| Crystal | Symmetry | System | Method | Remark | Result |
|---|---|---|---|---|---|
| cation-codoped polar orthorhombic Hf0.5Zr0.5O2 containing Gd (12.5% of cation sites) and Ta (12.5% of cation sites) | - | zero stress, single Hf12Zr12Gd4Ta4O64 SQS cell, homogeneous polarization switching with polar and spacer layers interchanged | r2SCAN+rVV10 | not checked against measurements; another path to the same state is lower | ΔEsw (switching barrier) 69.0 meV per formula unit |
| SnP | I4mm | after r2SCAN structural relaxation | PBEsol + Boltzmann transport with a constant relaxation time | the same calculation in r2SCAN missed its lab check on Hall coefficients for a constant mean free path; so anisotropic that a polycrystal's value can lie far from the mean | weak-field ordinary Hall coefficient at 295 K with the magnetic field along the a axis -3.38 ×10⁻¹⁰ m³/C; low-field ordinary RH (295 K, H ∥ c) -2.13 ×10⁻¹⁰ m³/C; directionally averaged low-field Hall coefficient R0 at T = 295 K -2.96 ×10⁻¹⁰ m³/C |
| atomic silicon adsorbed on the aluminum-terminated (110) surface of Al3Ta | - | 1.4 Si/nm², most stable site | BEEF-vdW on rescaled rev-vdW-DF2 geometries | the same calculation in rev-vdW-DF2 missed its lab check on pure metals; metastable, as a structure with a displaced host atom lies lower | adsorption energy (Si taken from solid Si, negative if exothermic) 0.62 eV |
| loss of one Cl atom from adsorbed RuCl2 to the Ru(0001) surface, leaving RuCl* and Cl* | - | - | rev-vdW-DF2 | this method puts whole depositions too far uphill | surface reaction energy ΔE, each adsorbate in its own cell -0.32 eV |
| clean (110) surface of RuAl | - | surface Ru atom (bonded to 6 Al and 4 Ru, and to O of the adsorbate; 0.1 Å above the adsorbate-free surface's top heavy atom) beside reacted MoO2Cl2 (split into Cl2MoO (on Al and Ru) and O (on Al and Ru)), adsorption density 1.00 nm⁻² | r2SCAN ΔSCF on r2SCAN+rVV10 geometries | its lab check passed, but had no case like this; its calibration, in a metal, may not carry over; other products may be lower | Ru 3d5/2 BE (vs. EF, one-point calibration to experiment) 278.72 eV |
| non-crystalline Al2O3 with 7.2 surface OH groups per square nanometer | - | reaction O-H* + Mo(MeCp)(CO)2(NO) → O-Mo(CO)2(NO)* + MeCpH (Mo(MeCp)(CO)2(NO) = dicarbonyl(methylcyclopentadienyl)(nitrosyl)molybdenum), 1.11 nm² supercell, gas pressure 10 Pa | transition-state theory on r2SCAN+rVV10 | not checked against measurements; one patch of a glass that a learned potential made; the slab has a lower form; with estimated vibrations | Arrhenius desorption energy E_des of the gaseous product, T = 250 °C 0.83 eV; base-10 logarithm of the Arrhenius A factor for release of the gaseous product from the surface, in s⁻¹, at 250 °C 17.7; log10 k_des (k_des in s⁻¹) for the gaseous product at 250 °C 9.7 |
| Si | Fd-3m | (111)[11-2] shear at a constant hydrostatic pressure of 8 GPa, other stress components relaxed, stress and strain relative to the hydrostatic state | r2SCAN | - | d(Si–Si) (most elongated Si–Si bond, shear strain γ = 0%) 2.301 Å; d(Si–Si) (most elongated Si–Si bond, shear strain γ = 1.4%) 2.303 Å; d(Si–Si) (most elongated Si–Si bond, shear strain γ = 3.5%) 2.307 Å; d(Si–Si) (most elongated Si–Si bond, shear strain γ = 7%) 2.314 Å; d(Si–Si) (most elongated Si–Si bond, shear strain γ = 10.5%) 2.319 Å; d(Si–Si) (most elongated Si–Si bond, shear strain γ = 14%) 2.323 Å |
| MgO | - | copper-on-magnesium substitution (Cu_Mg) | HSE06 | this method missed its lab check | highest stable charge q 1 e; minimum stable charge q_min -1 e |
| Cu2O(100) with 5.6 bridging OH per nm² (a model of copper's native oxide) | - | reaction Ru(EtCp)(NC4H4) → Ru(NC4H4)* + EtCp* (Ru(EtCp)(NC4H4) = (ethylcyclopentadienyl)(pyrrolyl)ruthenium), 1.43 nm² cell | r2SCAN+rVV10 | - | transition-state Bader charge of the reacting Cu atom 0.69 e; transition-state Bader charge of the reacting O atom -1.20 e; transition-state Bader charge of the reacting Ru atom 0.70 e |
| an extra K atom in amorphous SiOCN with 11% H | - | Fermi level at mid-gap | r2SCAN+rVV10 on r2SCAN geometries | not checked against measurements; the glass is a bond-switching model | energetically favoured charge state 1 e |
| gas-phase dissociation GeCl2(OEt)⁻ → GeCl2 + OEt⁻ | - | - | ωB97M-V//ωB97X-D3(BJ) | not checked against measurements | 0 K dissociation energy 3.60 eV |
| La_Hf–V_O pair at the 180° domain wall lying in the (010) plane of the polar o-phase (Pca2₁) of HfO2 | - | wall propagation by O passage through the cation plane, tetragonal mode flipped with zero polar-layer shift (local Pbca stacking), total defect charge +1, sites (0, 0, 0) and (0.25, -0.25, 0.25) of the nonpolar prototype cell, 3-fold O site, areal pair density 1/(53 Å²) | PBEsol on r2SCAN+rVV10 geometries | not checked against measurements; the defect's form is only metastable; uncorrected for its images' field, which can attract the wall | ΔE‡ of the domain-wall step through the defect, easier direction 0.756 eV; domain-wall step barrier through the defect, harder direction 0.932 eV; overall activation energy for the domain wall to cross the defect, easier direction 0.975 eV; overall energy barrier for the domain wall to pass the defect, harder direction 1.040 eV |
| an O vacancy with added S near the interface of amorphous SiO2 on amorphous InGaZnO4 | - | 1.2 Å into the amorphous InGaZnO4 from interface 2 | r2SCAN | one site in one model; shallow levels aren't counted | charge state stable throughout the band gap of amorphous InGaZnO4 0.00 e |
| single Na atom on freestanding pristine monolayer ZrS2 in the 1T phase | - | - | RPBE on r2SCAN+rVV10 geometries | not checked against measurements; may not be converged | through-plane migration barrier across the sheet from the landing site 4.26 eV |
| oxygen vacancy (V_O) in amorphous InGaZnO4 quenched at 3 K/ps | - | structure 1, 168 atoms per cell | HSE06 + transition-state theory with r2SCAN prefactors | a learned potential made the glass; not checked against measurements; the highest saddle's energy is only estimated | log10 D_eff [cm²/s] (T = 100 °C, EF = CBM, trapping at q = 0) -21.7; log10 D_eff [cm²/s] (T = 200 °C, EF = CBM, trapping at q = 0) -17.2; log10 D_eff [cm²/s] (T = 300 °C, EF = CBM, trapping at q = 0) -14.2; log10 D_eff [cm²/s] (T = 400 °C, EF = CBM, trapping at q = 0) -12.2 |
| hydroxylated monoclinic ZrO2(-111), with 4.5 bridging OH per nm² | - | reacted Si(nPr)Cl3 (split into C3H7Cl2Si (on O and Zr) and Cl (on Zr)), coverage 0.75 per nm² | r2SCAN on r2SCAN+rVV10 geometries | other products may be lower | adsorbate-induced vacuum level shift relative to the adsorbate-free surface 0.48 eV |
| (10-10) surface of AlN with one NH2 group bound to each outermost aluminum atom and one hydrogen atom to each outermost nitrogen atom | - | surface N atom (bonded to H and Al, and to Hf of the adsorbate; accepting an H bond from N; level with the adsorbate-free surface's top heavy atom) beside the adsorbed product of the step N-H* + Hf(NEtMe)4 → N-Hf(NEtMe)3* + HNEtMe, adsorption density 1.08 nm⁻² | r2SCAN+rVV10 | the product may have lower forms | bond length d(N-H) 1.02 Å; bond length d(N-Al) 1.82 Å; N–Hf(ads) bond length 2.09 Å; length of the hydrogen bond accepted from nitrogen, measured between H and the acceptor 2.21 Å |
| non-crystalline In–Ga–Zn oxide with [In]:[Ga]:[Zn] = 3:1:2 | - | In atom (neighbours O at 2.07, 2.10, 2.11, 2.21 and 2.41 Å; nearest metal Zn at 3.01 Å; 2.28 Å from the defect) at an O vacancy (charge +1; the missing O was bonded to 4 In; nearest metals In at 1.9 Å, In at 2.2 Å, In at 2.3 Å, In at 2.4 Å and Ga at 3.4 Å) | LAK on r2SCAN geometries | not checked against measurements; a learned potential made the glass; it may ionize in a larger cell; the isotropic part lacks core polarization | ¹¹⁵In isotropic hyperfine coupling constant 63.0 MHz; ¹¹⁵In hyperfine coupling tensor principal component (smallest in magnitude) 58.0 MHz; ¹¹⁵In A-tensor principal value (middle by absolute value) 58.0 MHz; principal ¹¹⁵In hyperfine coupling constant of greatest magnitude 74.0 MHz |
| Ga/F co-substituted polar orthorhombic ZrO2, Ga at 6.25% of the cation sublattice and F at 3.12% of the anion sublattice | - | zero external stress, random alloy modelled by one Zr30Ga2O62F2 SQS | r2SCAN | - | mean static dielectric constant at fixed strain 25.8; εa at fixed strain (static, long axis) 21.3; strain-clamped static dielectric constant εbb 27.6; static dielectric constant parallel to the polarization axis c at constant strain 28.4 |
| gas-phase dissociative ionization e⁻ + GeCl2(OMe) → GeCl(OMe)⁺ + Cl + 2 e⁻ | - | - | ωB97M-V//ωB97X-D3(BJ) | not checked against measurements | thermochemical threshold Eth(0 K) 11.48 eV |
| W(110) with 0.9 Cl per nm² on its terrace | - | etch step *WOCl2 + *Cl → WOCl3(g) (the W is an adatom, and takes Cl from the terrace), 1.13 nm² cell | RPBE//r2SCAN+rVV10 | not checked against measurements | reaction energy with the products still adsorbed 1.10 eV; reaction energy to the adsorbed product in its lowest form found 0.83 eV |
| amorphous In-Ga mixed oxide with a molar In-to-Ga ratio of 3:1 | - | O atom (bonded to 3 In and 1 Ga at 1.93 to 2.29 Å), quenched structure 4, no defects | r2SCAN | such values missed their lab check; a learned potential made the glass | ¹⁷O NMR quadrupolar coupling parameter C_Q 2.67 MHz; quadrupolar asymmetry 0.56 |
| gas-phase NH3⁺ formation via e⁻ + TiF4(NH3) → TiF4 + NH3⁺ + 2e⁻ | - | - | B2GP-PLYP-D3(BJ)//ωB97X-D3(BJ) | not checked against measurements | thermochemical threshold Eth(0 K) 10.82 eV |
| P21/c Hf0.5Zr0.5O2 co-doped with 12.5% Al and 6.25% Si on the cation sublattice, charge-compensated by vacancies on 3.12% of O sites | - | zero external stress, random alloy modelled by one Hf13Zr13Al4Si2O62 SQS | r2SCAN+rVV10 | not checked against measurements | min(apc, bpc, cpc) 5.069 Å; intermediate axis length of the pseudocubic unit cell 5.108 Å; longest cell edge in the pseudocubic setting 5.320 Å |